We ran r2SCAN on monoclinic CGe4Sn (space group Cm) and found that its a-axis lattice constant is 12.82 Å, its cell parameter along the b axis is 3.823 Å, its c-axis lattice parameter is 5.494 Å, its calculated density is 5.725 g cm⁻³, its mean nearest-neighbour (NN) spacing is 2.208 Å and its lattice parameter β (conventional cell) is 114.8 degrees.
When orthorhombic Br5ClO6Os3 (space group Fmm2) (uniaxial strain ε = +2% along [100]) is calculated with r²SCAN+D3(BJ), the a-axis lattice constant is 5.352 Å, the cell parameter along the b axis is 15.52 Å, the c-axis lattice parameter is 14.83 Å, the calculated density is 5.942 g cm⁻³, the mean nearest-neighbour (NN) spacing is 2.104 Å and the minimum distance from O to its nearest neighbors is 1.860 Å.
When orthorhombic AlB5N3Sb3 (space group Amm2) is calculated with r²SCAN+rVV10 (remark: doubtful: two programs disagree under rev-vdW-DF2), the a-axis lattice constant is 6.173 Å.
When RuNi3Al4 (space group P4/mmm) is calculated with r2SCAN, the a-axis lattice constant is 5.725 Å, the c-axis lattice parameter is 2.965 Å, the calculated density is 6.580 g cm⁻³ and the mean nearest-neighbour (NN) spacing is 2.499 Å.